{"compound": "SnSTe", "space_group": "No. 12", "method": "r²SCAN+rVV10", "smallest first-neighbour distance of tin [angstrom]": 2.616, "distance from Sn to its farthest first-shell neighbor [angstrom]": 2.905}
{"compound": "Cu3N", "space_group": "No. 221", "method": "PET-OMat-S (machine-learned potential)", "lowest ω_opt(Γ) (< 0 if imaginary) [1/cm]": 93.70}
{"compound": "Ga3Ti2N5", "space_group": "No. 44", "method": "r²SCAN", "Debye temperature from elastic constants [K]": 587.6}
{"compound": "B2NP", "space_group": "P3m1", "system": "+3% biaxial strain in the (10-10) plane, other dimensions held", "method": "HSEsol", "calculated min. direct gap [eV]": 1.419, "strain energy [meV per atom]": 29.46, "average in-plane stress (tensile positive) [GPa]": 17.44}
{"compound": "BaSrAl4S4Se4", "space_group": "C222", "system": "at 4 GPa", "method": "GGA-PBEsol", "V/N [Å³ per atom]": 23}
{"compound": "Fe2Si", "space_group": "No. 164", "system": "(0001) biaxial strain, ε = -0.5%", "method": "GGA-PBEsol", "magnetic moment [μB/atom]": 0.7}
{"compound": "AlGeTe2", "space_group": "R-3m", "method": "MACE-MPA-0 (machine-learned potential)", "remark": "without LO-TO splitting", "highest Γ-point phonon frequency [1/cm]": 204}
{"compound": "CsCl-type FeSi", "system": "(001) biaxial strain, ε = +1%", "method": "PBEsol+DMFT", "calculated band gap [eV]": 0.0, "experiment": "FeSi (cubic): band gap 0.06 eV (approximate, at or below 100 K; gap disappears on warming)"}